At the DFT-HSE06 level, trigonal Mo<sub>2</sub>STe<sub>3</sub> (P3m1, no. 156) (ordered P3m1 structure with 18% unlike-atom pairs) (remark: doubtful: it includes the strain energy of another functional's geometry) shows an E<sub>rel</sub> (reference: P3m1 ordering, 22% unlike pairs) of 0.154 meV atom⁻¹.